- SnCo3Ge2 in P6/mmm: optPBE-vdW near-Fermi-level density of states (DOS, window half-width ≈ 0.4 eV) 0.547 states/eV per atom